We ran PBE on trigonal InCuAg$_{2}$ (P3m1, no. 156) (at 5 GPa) and found that its atomic volume is 17.1 Å3/atom.